reactant adduct in the vapor-phase protolysis step AlCl3 + CH3SH → Al(CH3S)Cl2 + HCl, spin multiplicity 1 | PW6B95-D3(BJ)//ωB97X-D3(BJ) (remark: not checked against measurements) | enthalpy relative to the separated reactants at 298 K -100.4 kJ mol⁻¹
reactant complex of the gas-phase addition MoO2(acac)2 + CH3OH → MoO(CH3O)(acac)2(OH), singlet; acac: acetylacetonate | r2SCAN-D4//ωB97X-D3(BJ) (remark: not checked against measurements) | enthalpy relative to the separated reactants at 298 K -34.8 kJ mol⁻¹
reactant adduct in the vapor-phase protolysis step RuF5 + H2O2 → Ru(OOH)F4 + HF, 2S + 1 = 4 | PBE0-D3(BJ)//ωB97X-D3(BJ) (remark: not checked against measurements) | enthalpy relative to the separated reactants at 298 K -57.8 kJ mol⁻¹
post-reaction complex of the gas-phase protolysis Sn(N(CH3)2)4 + CH3OH → Sn(N(CH3)2)3(CH3O) + HN(CH3)2, spin multiplicity 1 | ωB97M-V//ωB97X-D3(BJ) (remark: not checked against measurements) | enthalpy relative to the separated reactants at 298 K -70.3 kJ mol⁻¹